ordered Ta₀.₅Nb₀.₅Ru(110) slab [P4/mmm], 8.6 Å film; GGA-PBEsol; work function 4.74 eV
ordered Sc₀.₆Ga₀.₄N(100) slab [C2/m], 18.0 Å film; r²SCAN (remark: doubtful: it includes the strain energy of another functional's geometry); surface energy 2.84 J/m²
Mg₂CdZn₃S₆ [P3m1], neutral S-site vacancy (V_S) (site 2 of 6), 36-atom cell; GGA-PBE; mean outward shift of the defect site's first shell of neighbours -0.308 Å; largest shift of a host atom 0.544 Å
ordered SnS₀.₅Te₀.₅(112̄0) slab [R3̄m], 4.3 Å film; GGA-PBEsol; ionization energy 4.79 eV
Ta₂Se₈I [I422]; MACE-MPA-0 (machine-learned potential); formation energy -0.58 eV per atom
ordered Cd₀.₅Zn₀.₅Te(112̄0) slab [P3m1], 4.5 Å film; PBE+D4; calculated smallest direct gap 2.626 eV
Ta₂NbN₃(101̄0) slab [P6̄2m], 13.3 Å film; PET-OMAD-S (machine-learned potential); surface energy 3.14 J/m²
NbWTe4 [P-6m2]; r²SCAN+rVV10; density of states within about 0.4 eV of the Fermi level 0.440 states/eV per atom